Computed values

Crystal & System & Method & Remark & Segregation energy relative to the most stable site in bulk Ir (negative = favourable) [eV] \\
\hline
Th diffusion along the coincidence interface of Ir(111) with TiN(001) & 16:11 surface unit cells, twist angle 4.3°, in-plane strain in TiN of 3.6% and 0.3% & RPBE & the same calculation in r2SCAN missed its lab check; an idealized interface & -1.79 \\
Ti diffusion along the symmetrical [11̄0] tilt boundary (Σ = 3, (111) boundary plane) in face-centred cubic Ir & - & DFT-r2SCAN & this method missed its lab check & -0.14 \\